Within rev-vdW-DF2//r2SCAN+rVV10, initially bare Rh(111), after adsorbing 4.0 N per nm² (0.75 nm² cell) (remark: its electronic state is in doubt; r2SCAN+rVV10 missed its lab check on level shifts; r2SCAN+rVV10's magnetism here may be an artefact) is found to have a work function of 5.78 eV and a change in work function from the unmodified surface of 0.34 eV.
Within rev-vdW-DF2, adsorbed MoF₅ on Si-terminated Mo₃Si(110) carrying 7.4 pre-adsorbed Cl per nm² (supercell area of 1.35 nm²) (remark: this method missed its lab check on clean surfaces; the layer rearranges into a higher form than its reference, and a lower one may exist; it may split as it lands) is found to have an adsorption energy (negative if bound) of -1.21 eV.
Within r2SCAN ΔSCF on r2SCAN+rVV10 geometries, a C atom (in C6H18N3Sn; bonded to 3 H and N; C-N 1.48 Å; one of 2 alike) of reacted Sn(NMe2)4 (split into C6H18N3Sn (on In) and C2H6N (on P)) on bare, unpassivated (110) InP (coverage 0.68 × 10¹⁴ cm⁻²) (remark: its lab check passed, but had no case like this; other products may be lower) is found to have a core-level C 1s binding energy (from the vacuum level of the adsorbate-free surface, calibrated to one measured line) of 290.31 eV.
Within r2SCAN+rVV10, the band of the N-H stretch of NH bonded to two Si (one mode per cell) at the reacting site before the step N-H* + SiMe3(NMe2) → N-SiMe3* + HNMe2 on amorphous Si3N4 with 4.3 NH2 and 4.3 NH per nm² (1.2 nm² cell) (remark: such values missed their lab check in r2SCAN+rVV10; one small patch, and a learned potential made the glass) is found to have a harmonic wavenumber of 3554 cm-1, an anharmonic wavenumber (Morse estimate) of 3392 cm-1 and a harmonic wavenumber with D in place of H of 2601 cm-1.
Within HSE06 hybrid DFT, the point defect C_O in HZO (HfZrO₄) (Pc, No. 7) (2Hf+2Zr-coordinated O site (mean 2.19 Å), net spin polarization 1 μB in the +5 charge state and 0 μB in the +4 charge state) (remark: it has rearranged away from the named sites; one charge is never the lowest (negative U); an unsure charge correction; a lower structure may be missing; such energies were too low in their lab check) is found to have a vertical emission energy if radiative (electron capture at charge +5) of 2.25 eV and a vertical photoionization energy (electron release from charge +4) of 5.37 eV.
The band of the C-H stretch of CH3 bonded to N (the highest in wavenumber of 4 such; 2 modes per cell) at the reacting site after the step Ti(NMe2)4 → Ti(NMe2)3* + NMe2* on Ru(0001) (clean) (1.0 nm² surface cell) was studied in DFT (PBEsol) (remark: such values missed their lab check in r2SCAN+rVV10; the product may have lower forms), where its harmonic wavenumber (intensity-weighted mean) equals 3033 cm-1.
Within r2SCAN meta-GGA, a N_B-Be_B pair in hexagonal boron nitride (at the measured lattice, charge -1, atom: N with 3 N at 1.42 to 1.50 Å, part of the defect) is found to have a Bader charge of N (ground state) of -0.02 e and a change in the Bader charge of N (from the perfect crystal) of 2.20 e.
A surface Hf atom (bonded to 6 O and H; 1.7 Å below the adsorbate-free surface's top heavy atom; one of 2 alike) beside intact adsorbed SiH2(NMe2)2 on hydroxylated m-HfO₂(1̄11) with terminal and bridging OH coverages of 2.3 and 2.3 nm⁻² (coverage 0.76 × 10¹⁴ cm⁻²) was studied in r2SCAN on r2SCAN+rVV10 geometries (remark: a bond of the surface opens), where its Bader charge of Hf (ground state) equals 2.60 e, its Bader charge of Hf (with the core hole, counting its charge) equals 2.73 e and its range of the initial-state Hf 4f7/2 shifts over the like atoms (highest less lowest) equals 0.24 eV.
Within RPBE + harmonic transition-state theory on rescaled rev-vdW-DF2 geometries and vibrations, the inward O diffusion step at the RuAl(110) surface terminated by Al and Ru (O coverage 10.5 nm⁻² (8 per cell), least strongly bound atom, lowest-energy adsorption site → lowest-energy subsurface site (depth ≤ 2.15 Å), others stay on the surface) (remark: not checked against measurements; the saddle leads to a state with another adatom moved) is found to have a log10 of the rate constant in s⁻¹ (200 °C) of -1.6, a log10 of the rate constant in s⁻¹ (300 °C) of 0.9 and a log10 of the rate constant in s⁻¹ (400 °C) of 2.7.
An O atom (bonded to 1 In, 1 Ga and 1 Zn; 2.71 Å from the defect) at interstitial H (charge -1; as H on metal; nearest metals In at 1.7 Å, Ga at 2.4 Å, Ga at 2.9 Å, In at 2.9 Å and In at 3.2 Å) in amorphous indium gallium zinc oxide with an atomic ratio of In:Ga:Zn = 3:1:1 was studied in r2SCAN meta-GGA (remark: such values missed their lab check; a learned potential made the glass; usually not the lowest form at this charge), where its quadrupole coupling C_Q of ¹⁷O equals 6.25 MHz and its field-gradient asymmetry η equals 0.15.
Within rev-vdW-DF2, Hhfac adsorbed on Al/Cu-terminated θ-CuAl2(101) (Hhfac: hexafluoroacetylacetone (enol)) is found to have a zero-point energy change on adsorption of -0.03 eV, a net Bader charge on the adsorbate of -1.55 e, a work function change on adsorption (one adsorbate per 1.88 nm²) of 0.14 eV and a highest harmonic wavenumber of the adsorbate of 3478 cm-1.
Within harmonic transition-state theory on optB88-vdW//rev-vdW-DF2, the elementary step SiHCl₃(ads) → SiHCl₂(ads) + Cl(ads) on Ni-terminated δ-Ni₂Si(100) (cell axes b < a < c) at Ni precoverage of 22.9 nm⁻² (supercell area of 1.05 nm²) (remark: the same calculation in rev-vdW-DF2 missed its lab check on clean surfaces' barriers; the saddle is mainly another motion than the bond's breaking) is found to have a log10 of the backward rate constant in s⁻¹ (300 °C, per site at unit coverages) of -7.9 and a log10 of the reaction probability per collision from the gas (300 °C) of 0.0.
Within r2SCAN meta-GGA, an O atom (bonded to 4 In; 3.02 Å from the defect) at interstitial H (charge -1; as H on metal; nearest metals Zn at 1.6 Å, Zn at 1.7 Å, In at 2.9 Å, In at 3.3 Å and Zn at 3.6 Å) in indium zinc oxide (amorphous, 2 In per 1 Zn) (remark: not checked against measurements; a learned potential made the glass; usually not the lowest form at this charge; includes a lasting rearrangement of the glass; without the cell's charged background, about 0.2 eV higher per unit of positive charge; with the core hole its sign may differ) is found to have an initial-state O 1s binding-energy shift (relative to its element's mean in the defect-free film) of -0.15 eV and an initial-state O 1s binding-energy shift (relative to the same atom without the defect) of 0.10 eV.
Within r2SCAN + harmonic transition-state theory, interstitial iodine (Iᵢ) diffusion in rhodium silicide (RhSi) (Pnma, No. 62) (in its stable configuration I displaces Si and occupies its site, along [010], where diffusion is fastest, I2 pressure of 1 bar, dilute limit assumed, compound formation neglected) (remark: not checked against measurements; the lowest interstitial has a host atom off its site, which may take a high barrier to reach; the small cell strains the interstitial, raising its energy; the small cell strains the saddle, raising its energy; one saddle of the network is mostly a move of host atoms, with an assumed prefactor; a lower path may have been missed) is found to have a log10 of the permeability in atoms/(m s) (100 °C) of -103.2, a log10 of the permeability in atoms/(m s) (400 °C) of -49.7 and a log10 of the permeability in atoms/(m s) (800 °C) of -24.8.
Within HSE06 on r2SCAN geometries, an O atom (bonded to 3 Ga; to 1 In and 3 Ga without the defect; 1.94 Å from the defect) at an O vacancy (charge 0; the missing O was bonded to 3 Ga; nearest metals Ga at 1.4 Å, Ga at 1.9 Å, Ga at 2.3 Å, In at 3.4 Å and Ga at 3.7 Å) in indium gallium oxide (amorphous, 1 In per 1 Ga) (remark: such values missed their lab check; a learned potential made the glass) is found to have a quadrupole coupling C_Q of ¹⁷O of 5.31 MHz.
the reaction Ir(EtCp)(chd)(g) + 3/4 O2(g) → Ir(s) + cyclo[C(CHCH3)CHCHCHCH](g) + C6H6(g) + 3/2 H2O(g) (chd: 1,3-cyclohexadiene) was studied in ωB97M(2) with measured sublimation enthalpies (remark: the same calculation in ωB97M-V missed its lab check), where its reaction enthalpy at 298 K equals -2.09 eV.
Within HSE06 ΔSCF on r2SCAN geometries, a Ga atom (neighbours O at 1.87, 1.89, 1.95 and 2.20 Å; H at 1.62 Å; nearest metal Zn at 3.03 Å; 1.62 Å from the defect) at an O vacancy holding one H (charge -1; as H on metal; the missing O was bonded to 1 In, 1 Ga and 2 Zn; nearest metals Ga at 1.8 Å, Zn at 1.8 Å, In at 2.4 Å, Zn at 2.4 Å and Ga at 2.6 Å) in amorphous indium gallium zinc oxide with an atomic ratio of In:Ga:Zn = 3:2:1 (remark: not checked against measurements; a learned potential made the glass; it may ionize in a larger cell; metals trap two of the electrons, and in HSE06 such forms are almost never as stable as charge +1; without the cell's charged background, about 0.2 eV higher per unit of positive charge) is found to have a core-level Ga 2p binding-energy shift (relative to its element's mean in the defect-free film) of -0.24 eV.
NH₃-assisted hydrolysis of the Si–N bond in the SiCN cluster model Si(CH₃)(NH₂)₂-NHSiH₃ in aqueous solution (extra explicit waters: 3, etchant: 1 M, mechanism: associative) was studied in LC-ωPBE-D3(BJ)/SMD//B3LYP-D4 (remark: this method missed its lab check; the change with temperature is unreliable; ωB97M-V's Si-N barriers are far below those from measured etch rates), where its log10 of the Eyring rate per bond in s⁻¹ (80 °C, 1 mol/L of etchant) equals -0.4.
Within DD-PBE0, V_O in a-In-Sn-O (In:Sn = 9:1) (remark: a learned potential made the glass; not checked against measurements; some of its traps are shallow in r2SCAN, and may ionise in a larger cell; leaves out sites that trap nothing; at some sites another trap is over 1 eV lower) is found to have a standard deviation over sites of the transition level (+2/0) of 0.49 eV, a standard deviation over sites of the transition level (+2/0, after any downhill hop at each charge) of 0.44 eV and a standard deviation over sites of the transition level (+2/0, with both charges kept at one site) of 0.45 eV.
Within HSE06 hybrid DFT, a Ge_Y-Ge_Y pair in cubic yttrium oxide (Ia3̄, No. 206) (charge +1, spin 1/2, on the Y site with 6 O at a mean 2.28 Å and the Y site with 6 O at a mean 2.28 Å, about C1 symmetry, nucleus: O with 1 Ge at 1.89 Å and 3 Y at 2.37 to 2.47 Å, 1.89 Å from the atom with the most spin) (remark: this charge is never the stable one) is found to have an isotropic ¹⁷O hyperfine coupling a of -63.6 MHz, an axial ¹⁷O hyperfine coupling b (A∥ = a + 2b) of -16.7 MHz, a quadrupole coupling eQVzz/h of ¹⁷O of -5.04 MHz, a field-gradient asymmetry η of 0.32, a net spin on the atom (in its Voronoi cell) of 0.105 electrons and a net s spin on the atom (in its PAW sphere) of 0.008 electrons.
An In atom (with a share of the trapped electrons; neighbours O at 2.14, 2.23, 2.23 and 2.54 Å; nearest metal Ga at 2.80 Å; 1.75 Å from the defect) at an O vacancy with one H 2.1 Å away (charge -1; as H on metal; the missing O was bonded to 2 In and 1 Ga; the metals nearest to the vacant site are Ga at 1.5 Å, In at 1.7 Å, In at 2.3 Å, Ga at 3.8 Å and In at 3.9 Å) in amorphous In-Ga-Zn oxide (In:Ga:Zn = 2:1:1) was studied in LAK on r2SCAN geometries (remark: such values missed their lab check, which had only other elements; a learned potential made the glass; metals trap two of the electrons, and in HSE06 such forms are almost never as stable as charge +1), where its quadrupole coupling C_Q of ¹¹⁵In equals -378 MHz and its field-gradient asymmetry η equals 0.31.
Within rev-vdW-DF2, the surface step Ni(CH₂CHCH)(ads) → Ni(ads) + CH₂CHCH(ads) on Ni₂Al₃(101̄1) with Al termination (remark: this method puts whole depositions too far uphill) is found to have a reaction energy (each species adsorbed separately) of 0.16 eV.
Within LAK on r2SCAN geometries, an H atom (of a hydroxyl; nearest O at 0.969 and 2.52 Å; its O has Zn at 1.96 Å (which has 4 O), Zn at 2.01 Å (4 O)) at interstitial H (charge -1; as a hydroxyl; nearest metals Ga at 2.3 Å, Zn at 2.3 Å, Zn at 2.6 Å, Zn at 2.7 Å and Zn at 2.8 Å) in amorphous indium gallium zinc oxide with an atomic ratio of In:Ga:Zn = 1:3:6 (remark: such values missed their lab check, which had only other elements; a learned potential made the glass; metals trap two of the electrons, and in HSE06 such forms are almost never as stable as charge +1) is found to have a quadrupole coupling C_Q of ²H of 0.282 MHz and a field-gradient asymmetry η of 0.01.
Within rev-vdW-DF2 with HSE06 band edges, Ag on Ce's site in ceria (CeO2) (Fm-3m) (with the pure elements as reservoirs) (remark: not checked against measurements) is found to have a formation energy with Fermi level in mid gap of 12.25 eV and a most stable charge with Fermi level in mid gap of -1 e.
The reaction O-H* + O-Mg(OH)* → (O)2Mg* + H2O (condensation; following O-H* + MgCp2 → O-Mg(C5H5)* + CpH and then O-Mg(C5H5)* + H2O → O-Mg(OH)* + CpH; the grafted Mg is bonded to one O and two OH of the surface) on hydroxylated α-Al₂O₃(0001) surface bearing 15.3 bridging OH per nm² (cell area 1.37 nm²) was studied in r2SCAN+rVV10, where its zero-point correction to the activation barrier equals -0.08 eV and its zero-point correction to the reaction energy (to the separated products) equals -0.08 eV.
Substitutional Au on the Al site at the Sb-core 90° Shockley partial in aluminum antimonide (AlSb) (F4̄3m, No. 216) (Burgers vector 1/6⟨112⟩, line along ⟨110⟩, glide plane (111), core structure: glide set, with the double-period reconstruction, one defect per 17.5 Å of line) was studied in dielectric-dependent r2SCAN hybrid on r2SCAN geometries (remark: the same calculation in r2SCAN missed its lab check in Si; includes the potential of a charged line, which depends on the cell), where its binding energy to the dislocation (positive if they attract, charge -2) equals 1.24 eV.
Within r2SCAN meta-GGA, an O atom (bonded to 3 Ga; 3.78 Å from the defect) at an O vacancy holding one H (charge +1; as H on metal; the missing O was bonded to 1 In and 3 Ga; nearest metals Ga at 1.9 Å, Ga at 2.1 Å, Ga at 2.5 Å, In at 2.5 Å and Ga at 3.2 Å) in amorphous In-Ga-Zn oxide (In:Ga:Zn = 1:4:1) (remark: not checked against measurements; a learned potential made the glass; without the cell's charged background, about 0.2 eV higher per unit of positive charge; with the core hole its sign may differ) is found to have an initial-state O 1s binding-energy shift (relative to its element's mean in the defect-free film) of -0.09 eV and an initial-state O 1s binding-energy shift (relative to the same atom without the defect) of 0.04 eV.
Within RPBE//r2SCAN+rVV10, the etch step (*Si)2(*SiH)Si• + HF(g) → (*Si)2(*SiH)SiF + H(g) (the dangling bond taking F from HF) on (2×1)-reconstructed Si(100) surface with each dimer atom capped by a single H (cell area 1.18 nm²) (remark: not checked against measurements) is found to have a reaction energy (from the separated reactants to the separated products) of 0.36 eV.
polar orthorhombic (Pca21) HfO2 with Ba on 6.25% of the cation sites and Ta on 12.5% of the cation sites (stress-free, one quasi-random Hf26Ta4Ba2O64 cell) was studied in r2SCAN+rVV10, where its mean Born effective charge of Ta equals 6.18 e, its mean Born effective charge of Hf equals 5.25 e, its mean Born effective charge of Ba equals 2.87 e and its mean Born effective charge of O equals -2.61 e.
Within r2SCAN meta-GGA, interstitial phosphorus (Pᵢ) diffusion in nickel monosilicide (NiSi) (Pnma, No. 62) (equilibrium configuration P replacing Si (host Si ejected), highest transition state on the [010] path, P with 4 Si and 6 Ni nearest neighbours) is found to have a shortest P-Si distance of 2.23 Å, a shortest P-Ni distance of 2.23 Å and a distance of P from the nearest ideal Si site of 1.81 Å.
The point defect Ni_Zr in monoclinic zirconia (P2₁/c, No. 14) (N↑ − N↓ equivalent to 2 μB at q = 0 and 1 μB at q = -1) was studied in HISS (remark: the same atoms are lower as another defect; a lower electronic state was found; such values missed their lab check), where its emission width at 0 K (electron capture at charge 0) equals 0.58 eV.
Within HSE06 hybrid DFT, an Al atom (bonded to 3 N at 1.85 to 1.89 Å; 2.0 Å from the defect's centre; 5.8 Å into the Al0.25Ga0.75N from the interface at the metal face (0001) of Al0.25Ga0.75N) at an N vacancy (charge +1; 5.8 Å into the Al0.25Ga0.75N from the interface at the N face (000-1) of Al0.25Ga0.75N) in a stack of Si₃N₄/Al₀.₂₅Ga₀.₇₅N stack with interfaces on the polar Al₀.₂₅Ga₀.₇₅N faces (remark: one small model of the interface) is found to have an intrinsic-atomic-orbital (IAO) charge of Al (ground state) of 0.95 e.